Calculated properties

We ran DFT-r2SCAN on P4O6 (phosphorus trioxide) (#63) and found that its theoretical E_g is 4.35 eV.
When Cr2B9P13 (R3m) is calculated with DFT-HSE06, the theoretical E_g is 0.74 eV.
We ran DFT-HSE06 on La4Pt2ThTe8 (#82) and found that its theoretical E_g is 1.07 eV.
When TlReTcO8 (#2) is calculated with DFT-HSE06, the theoretical E_g is 2.92 eV.